formula, system, method, remark, result
Zn_W in free-standing monolayer 2H-WSe2, -, HSE, "such sites, shapes and spins missed their lab check", "separation between the Zn atom and its closest neighbour, Se, for q = -1 2.60 Å; q_Bader(Zn), charge state -1 0.89 e; separation between the Zn atom and its closest neighbour, Se, for q = -2 2.58 Å; q_Bader(Zn), charge state -2 0.91 e"
hexagonal CdSe, cadmium-site zinc, DD-RSH-CAM, -, "r_min(Zn–Se), charge state q = 0 2.50 Å; Zn dopant offset from the lattice site at q = 0 0.01 Å"